DFT results

[B3LYP-D4/C-PCM] second transition state in the aqueous cleavage of the Si-C bond of Si(OH)2-CH2 in the ring Si(OH)2CH2(SiH2CH2) (a cluster model of SiC or SiCO) by HF2⁻, 3 further explicit waters, etchant at 1 mol/L, associative path; at this point: Si-C breaks and 2 H transfers: Si-C bond distance (bond to the leaving group) = 2.619 Å, imaginary frequency (absolute value) = 202 cm^-1
[ωB97X-D3(BJ)] transition state for gas-phase ligand exchange between TaH(CH3)2Cl2 and SiH4 to give TaH2(CH3)Cl2 and SiH3CH3, singlet PES: interatomic distance R(Si-C) of the incipient bond = 2.21 Å, Mayer bond order (MBO) of the Si–C bond being formed = 0.56
[ωB97X-D3(BJ)] transition state for gas-phase ligand exchange between Sn(CH3)4 and Si2H6 to give SnH(CH3)3 and CH3SiH2SiH3, singlet PES: interatomic distance R(Si-C) of the incipient bond = 2.17 Å, Mayer bond order (MBO) of the Si–C bond being formed = 0.63
[ωB97X-D3(BJ)] the reactant complex of the gas-phase reaction Al(CH3CH(CH3)O)(CH3)2 + Si(OH)3(Si(OH)3) → Al(CH3CH(CH3)O)(Si(OH)3)(CH3) + Si(OH)3(CH3), singlet; second reactant: a molecular model of an oxygen vacancy, which is an Si-Si bond; surface modeled: silica: r(Si–C) for the bond made in the reaction = 4.53 Å, Mayer bond order (MBO) of the Si–C bond created during the reaction = 0.00
[B3LYP-D4/C-PCM] the third transition state in the aqueous cleavage of the Si-C bond of SiF3-CH=CH2 (a cluster model of a low-k film, as made or after a plasma) by HF2⁻, 3 further explicit waters, etchant at 1 mol/L, associative path; at this point: Si-C breaks and H transfer: Si-C bond distance (bond to the leaving group) = 2.107 Å, imaginary frequency (absolute value) = 1201 cm^-1
[B3LYP-D4/C-PCM] aqueous species SiF3–CH2Cl, reactant, before attack at the bond written as a dash: Si-C bond distance (bond to the leaving group) = 1.841 Å
[ωB97X-D3(BJ)] the gas-phase protolysis Si(CH3)3(NH2) + NH3 → Si(CH3)2(NH2)2 + CH4: distance between the Si and C atoms of the reacting bond in the first reactant = 1.88 Å, MBO(Si–C) for the reacting bond in the first reactant = 1.11, Hirshfeld charge of Si in the first reactant = 0.41 e, second reactant's reacting H–N bond length = 1.01 Å, Mayer bond order of the second reactant's reacting hydrogen–nitrogen bond = 1.00
[B3LYP-D4/C-PCM] intermediate in the aqueous cleavage of the Si-C bond of SiH-CH2 at a corner of the cage Si4(CH2)6, whose other corners bear H (a cluster model of SiC) by water, 3 further explicit waters, in pure water, associative path; at this point: adduct: Si-C bond distance (bond to the leaving group) = 1.925 Å, d(Si–O) of the new bond = 1.816 Å, angle between the newly bound group and the leaving group at the reaction center = 120 deg
[B3LYP-D4/C-PCM] transition state in the aqueous cleavage of the Si-C bond of Si(OH)3-CH3 (a cluster model of a low-k organosilicate) by water, 1 further explicit water, in pure water, direct path with no adduct; at this point: Si-O forms, Si-C breaks and H transfer: Si-C bond distance (bond to the leaving group) = 2.227 Å, imaginary frequency (absolute value) = 1496 cm^-1, silicon–oxygen separation along the forming bond = 1.760 Å, ∠(incoming group···central atom–leaving group) = 78 deg
[ωB97X-D3(BJ)] metathesis reaction SiH2I2 + In(CH3)3 → SiHI2CH3 + InH(CH3)2 in the gas phase: length of the newly formed Si–C bond in the first product = 1.85 Å, Mayer's bond order for the new silicon-carbon bond in the first-listed product = 1.16, Si Hirshfeld charge (first product) = 0.27 e, d(In–H) of the new bond in the second product = 1.74 Å, Mayer bond order of the second product's new indium–hydrogen bond = 0.93, Hirshfeld charge of the indium atom in the second product = 0.55 e
[B3LYP-D4/C-PCM] first transition state in the aqueous cleavage of the Si-C bond of SiF3-CH2F (a cluster model of a low-k film, as made or after a plasma) by HF, 3 further explicit waters, etchant at 1 mol/L, associative path; at this point: Si-F forms, Si-O forms and H transfer: Si-C bond distance (bond to the leaving group) = 1.907 Å, imaginary frequency (absolute value) = 133 cm^-1
[ωB97X-D3(BJ)] metathesis reaction SiH(CH2CH3)(CH3)2 + Zn(C2H5)2 → SiH(CH2CH3)2(CH3) + Zn(C2H5)(CH3) in the gas phase: distance between the Si and C atoms of the reacting bond in the first reactant = 1.87 Å, MBO(Si–C) for the reacting bond in the first reactant = 1.11, Hirshfeld charge of Si in the first reactant = 0.35 e, second reactant's reacting Zn–C bond length = 1.96 Å, Mayer bond order of the second reactant's reacting zinc–carbon bond = 0.97, Hirshfeld partial charge on the Zn atom of the second reactant = 0.48 e